Calculated properties

PBEsol predicts that Co3Cu3Sn2 (space group Pmmm, no. 47) (remark: doubtful) has a magnetization M of 0.18 μB per atom. HSE06 gives a TaPd3(100) slab (space group Pmmn, no. 59) (9.1 Å thick film) a computed bandgap of 0.00 eV.